Simulation summary

step HI* + Cl* → HCl* + I* on Rh(111) with a preadsorbed Cl coverage of 6.0 nm⁻², surface cell area 1.01 nm² by rev-vdW-DF2 (remark: the barrier may be too low, as DFT didn't follow the whole path; DFT didn't follow the whole path) -> iodine-hydrogen distance in the activated complex (bond being broken) 1.71 angstrom, dTS(H-Cl), forming bond 2.00 angstrom, absolute value of the transition-state imaginary frequency, frozen slab 59 cm⁻¹, Q_ads^TS (Bader, net) -0.17 e, ZPE correction to the forward barrier -0.01 eV
reaction HI* → H* + I* on Ni-terminated δ-Ni2Si(100) (axes b < a < c) precovered with 6.7 I per nm², surface cell area 1.05 nm² by rev-vdW-DF2 (remark: the barrier may be too high, as the path starts above the reactants' lowest state; the saddle is mainly another motion than the bond's breaking) -> iodine-hydrogen distance in the activated complex (bond being broken) 1.82 angstrom, absolute value of the transition-state imaginary frequency, frozen slab 40 cm⁻¹, Q_ads^TS (Bader, net) -0.14 e, ZPE correction to the forward barrier -0.04 eV
the reaction HI* → H* + I* on Mo/Si-terminated tetragonal MoSi2(110) by rev-vdW-DF2 -> iodine-hydrogen distance in the activated complex (bond being broken) 1.74 angstrom, absolute value of the transition-state imaginary frequency, frozen slab 182 cm⁻¹, Q_ads^TS (Bader, net) -0.08 e, ZPE correction to the forward barrier -0.06 eV